compound, space group, case, method, remark, result
cobalt, "P6_3/mmc, no. 194", "freestanding 0.43 nm (10-10) film, 4 atomic layers, Co termination top and bottom, bulk-truncated d12 = 0.71 Å", RPBE on rescaled PBEsol geometries, -, density of states at the Fermi level 1.20 states/(eV atom)
"amorphous mixed oxide of indium, gallium and zinc in the atomic proportions 3:1:1", -, "O atom (bonded to 1 In and 3 Zn; 2.67 Å from the defect) at an O vacancy holding two H (charge 0; as two H on metals; the missing O was bonded to 1 In and 3 Zn; nearest metals Zn at 1.9 Å, Zn at 2.1 Å, In at 2.1 Å, Zn at 2.8 Å and Zn at 3.3 Å)", r2SCAN, not checked against measurements; a learned potential made the glass; with the core hole its sign may differ, initial-state O 1s binding-energy shift (relative to its element's mean in the defect-free film) 0.02 eV; initial-state O 1s binding-energy shift (relative to the same atom without the defect) 0.20 eV
splitting of a free SiFClBr molecule into neutral SiFCl and Br fragments, -, -, r2SCAN-D4//ωB97X-D3(BJ), not checked against measurements, bond dissociation energy at 0 K 2.41 eV
Q³ α-cristobalite SiO2(101) surface (4.9 SiOH nm⁻²), -, "band of the antisymmetric C-H stretch of CH3 bonded to C (2 modes per cell) at the reacting site after the step O-H* + Si(nPr)Cl3 → O-Si(nPr)Cl2* + HCl, supercell cross-section 1.6 nm²", rev-vdW-DF2, the product may have lower forms, mean length of the stretching bonds 1.102 Å
Co adatom on Pd(111), -, -, transition-state theory on RPBE with PBEsol's prefactor, "the same calculation in r2SCAN+rVV10 missed its lab check on barriers; the slab's magnetism may be an artefact; only a scale, as the barrier is under 3 kT", rate per path of hopping in the easiest direction (250 °C) 2.2e+11 s⁻¹; rate per path of hopping in the easiest direction (400 °C) 4e+11 s⁻¹
near-interface Ge dangling bond with three Ge back-bonds at GeO2/Ge(001), -, "z = 1.4 Å into Ge, with z = 0 at interface 2", r2SCAN, one site in one model; the same calculation in HSE06 failed its lab check on Si and SiC, effective correlation energy U (charge 0) 0.39 eV
otherwise hydrogen-covered silicon (110) face, -, "band of the Si-H stretch of SiH bonded to three Si (mixed with the Ge-H stretch of GeH3 bonded to Si; 2 modes per cell) at the reacting site before the step GeH3* → GeH* + H2(g) (at two bonded surface atoms (Si-GeH3 and Si-H)), supercell cross-section 1.3 nm²", r2SCAN+rVV10, "not checked against measurements; this method's intensities are noisy on Si and Ge, and weak ones by twofold or more", "infrared intensity (per cell, field normal to the surface) 7.0 km/mol"
tantalum nitride, "P-6m2, no. 187", "Co in solid solution, Δμi ≤ 0 and vacancy E_f ≥ 0 as the only bounds on the rich limits, no limits from other compounds", PBEsol on r2SCAN geometries, the same calculation in r2SCAN missed its lab check; this route is in doubt, "equilibrium activation energy of diffusion by N vacancies, from its most stable site (Ta-rich) 6.19 eV; equilibrium activation energy of diffusion by N vacancies, from its most stable site (N-rich) 14.20 eV"